Calculated properties

## tetragonal PtRhB2 (space group I-4m2, no. 119), at 4.5 gigapascals
PBEsol results
remark: without LO-TO splitting
highest zone-center phonon: 835 cm-1